First-principles data

- orthorhombic RuRhPtAl3 (Amm2, #38), (001) in-plane biaxial strain of +1.5%: r2SCAN+SOC density of states N(E) averaged over approximately EF ± 0.2 eV 0.215 states/eV per atom
- orthorhombic Ca2MgRh2 (Immm, #71): r²SCAN minimum optical phonon frequency ω_min at the Γ point (imaginary modes negative) 76.77 1/cm
- tetragonal BaZn2InSn (I-4m2, #119): r²SCAN volume per atom 25.3 Å³/atom
- Pt3Pb (Pm-3m), on the lattice of Pt3Al: HSE06 density of states N(E) averaged over approximately EF ± 0.2 eV 0.188 states/eV per atom, average band velocity magnitude at EF 4.469 10⁵ m/s
- InAl2GaBAs5 (Cm), +3% biaxial strain in the (001) plane: MACE-MPA-0 (machine-learned potential) (remark: without LO-TO splitting) highest Γ-point phonon frequency 427 1/cm
- pyrochlore Lu2Ti2O7, (001) biaxial strain, ε∥ = +1%, ε⊥ = 0: PBEsol minimum optical phonon frequency ω_min at the Γ point (imaginary modes negative) -64.51 1/cm, mean electronic dielectric constant ε∞ 6.099, polarization-averaged long-wavelength refractive index 2.470, double refraction (ne − no) -0.009
- K5NaO2Po (P4/mmm): optB88-vdW calculated Eg^dir 0.698 eV
- trigonal Ti3TaC2As2 (P3m1, #156): HSEsol+SOC density of states N(E) averaged over approximately EF ± 0.2 eV 0.364 states/eV per atom